First-principles data

HSE06 hybrid DFT predicts that tetragonal TiGeO₄ [I-4m2] (-3% biaxial strain in the (001) plane, other dimensions held) has an average nearest-neighbor distance of 1.850 Å, a minimum first-shell distance around Ge of 1.835 Å and a longest Ge bond length in the first coordination shell of 1.881 Å.

r2SCAN meta-GGA gives trigonal BaSnWO₆ [P312] a cell volume per atom of 16 Å3/atom.

GGA-PBEsol predicts that Ba2HfZrN4 [I-4] has an E_f of -1.4 eV per atom.

r2SCAN meta-GGA predicts that rhombohedral ordered InSe₀.₅S₀.₅ [R3m] has an E_f of -0.6 eV per atom.

GGA-PBEsol gives tetragonal ordered Hf₀.₅Ti₀.₅Al [P4/mmm] a cell volume per atom of 17 Å3/atom.

GGA-PBEsol predicts that Sr2ThLi2Te5 [C2/m] (remark: doubtful) has an orientationally averaged electronic relative permittivity ε_r,∞ of 7.747 and an orientationally averaged refractive index in the long-wavelength limit of 2.783.

PET-MAD-S 1.6 (machine-learned potential) gives tetragonal Al₃P₂As [I-4m2] a lowest q = 0 optical phonon frequency ν_opt (minus sign if imaginary) of 112.8 cm⁻¹, an average lattice thermal conductivity at 300 K of 56.50 W/(m·K), a κ_L perpendicular to c at 300 K of 64.18 W/(m·K) and a κ_l,avg (300 K, no isotope scattering) of 56.50 W/(m·K).

HSE06 hybrid DFT predicts that trigonal RhPtNiAl₃ [P3m1] (-3% biaxial strain in the (0001) plane) has a computed bandgap of 0.0 eV.